When ordered Sr$_{1.5}$Ca$_{0.5}$NiWO$_6$ [P1, No. 1] is calculated with r2SCAN+U and HSE06 (remark: signs depend on the cell's orientation), the piezoelectric stress coefficient (e11) is -0.16 C/m², the piezoelectric stress coefficient (e12) is -0.09 C/m², the piezoelectric stress coefficient (e13) is 0.21 C/m², the piezoelectric stress coefficient (e14) is 0.03 C/m², the piezoelectric stress coefficient (e15) is 0.09 C/m² and the piezoelectric stress coefficient (e16) is -0.09 C/m².
We ran r2SCAN on ordered Cs$_{0.25}$Na$_{0.75}$Li$_3$GeO$_4$ [I4/m, No. 87] (at a temperature of 300 K) and found that its median free path (heat carriers) is 8.8 nm, its median speed (heat carriers) is 2.8 km/s and its median lifetime (heat carriers) is 3.3 ps.